When interstitial O at an asymmetric Σ33 GB in bcc Mo, 33.6° (-2 -13 5)/(-3 -3 2) (stability rank 57 (of 90 sites, from the most stable down) by ML interatomic potential, 0.72 solute atoms per nm² of area) is calculated with DFT-r2SCAN (remark: not checked against measurements), the segregation energy relative to the most stable bulk Mo site (negative = bound) is -0.90 eV.